First-principles data

| formula | space group | method | elastic constant C13 [GPa] | elastic constant C33 [GPa] | elastic constant C44 [GPa] | ν (Hill average) | longitudinal sound speed in the polycrystalline material [km s⁻¹] | polycrystalline transverse sound velocity [km s⁻¹] |
|---|---|---|---|---|---|---|---|---|
| rhombohedral RaPtBr6 | R-3m | PBEsol | 17.85 | 59.13 | 15.81 | 0.299 | 2.274 | 1.218 |
| tetragonal MoNi2Zn | P4/mmm | PBEsol | 169.0 | 270.2 | 142.6 | 0.298 | 5.975 | 3.205 |